DFT results

- an As dangling bond (backed by one Al, one Ga and one In) with added Cl near the interface of Al2O3 on As-terminated In0.5Ga0.5As(001), 0.8 Å into the In0.5Ga0.5As from interface 2, the lower As-terminated (001) face of In0.5Ga0.5As against Al2O3: r2SCAN (remark: one site in one model; one charge is only metastable; a lower structure may be missing; the passivant doesn't stay bonded at the defect; includes a wider rearrangement of the stack; the defect moves or rebonds away from this site; the same calculation in HSE06 missed its lab check) (-1/-2) charge transition level above the VBM of In0.5Ga0.5As -0.11 eV